r2SCAN+rVV10 gives Ga2SnBi2 (space group P4/mbm) a number of electrons in occupied 4s states per Ga atom of 1.5, a Ga 4s-band center vs. E_F (occupied states) of -5.16 eV, a number of electrons in occupied 4p states per Ga atom of 1.7, a number of electrons in occupied 5s states per Sn atom of 1.7, a Sn 5s-band center vs. E_F (occupied states) of -6.64 eV and a number of electrons in occupied 5p states per Sn atom of 2.3.